Compound & Space group & Case & Functional & Ionization potential [eV] \\
\hline
SrMg2NiF8 & Cmmm & (110) surface, ending in half a plane of Mg over F, from the bulk band edges & r²SCAN+U & 7.80 \\
Ba1 Ca1 O4 & P-1, no. 2 & (1-10)-oriented surface, O termination above BaCaO2, from the bulk band edges & HSE06 & 4.69 \\
2H-BaNiO3 & P63/mmc, no. 194 & (10-10)-oriented surface, Ba termination above O, from the bulk band edges & HSE06 & 5.22 \\
Cd1 Mg1 Te2 & Pmc21, no. 26 & (110)-oriented surface, Cd1 Mg1 Te2 termination above Cd1 Mg1 Te2, from the bulk band edges & HSE06 & 6.13 \\
Mg3CdTe4 & P-43m & (110) surface, ending in MgCdTe2 over Mg2Te2, from the bulk band edges & HSE06 & 6.29 \\
chalcopyrite BeSiAs2 & - & (001)-oriented surface, a half-occupied layer of As termination above BeSi, from the bulk band edges & HSE06 & 5.83 \\
FeCrO3 & R-3 & (01-12) surface, ending in 2 O over Fe, from the bulk band edges & r²SCAN+U & 5.65 \\
Gd2 O5 Si1 & P21/c, no. 14 & (010)-oriented surface, O termination above GdO, from the bulk band edges & r2SCAN & 6.74 \\